Calculated properties

| compound | space group | system | method | mean distance to the closest neighbouring atom [Å] | separation of the film's two opposite outermost atomic planes [Å] | separation of the closest pair of atoms [Å] |
|---|---|---|---|---|---|---|
| HfTa4Si3 (101) surface | I4/mcm | t_film = 6.8 Å | r2SCAN meta-GGA | 2.607 | 5.430 | 2.539 |